First-principles data

With r²SCAN+rVV10, we obtain for Ru(EtCp)2 adsorbed on bare Ir(111) (molecular adsorption, coverage 0.98 nm⁻²) (remark: partly dissociated, with a bond stretched by over 18%; at best metastable, as a reacted form is lower in r2SCAN+rVV10) a shortest C-Ir bond length between adsorbate and surface of 2.08 angstrom, a maximum change in C–H bond length upon adsorption of 0.253 angstrom, a maximum change in Ru–C bond length upon adsorption of 0.044 angstrom and a largest Δd(C-C) on adsorption of 0.040 angstrom.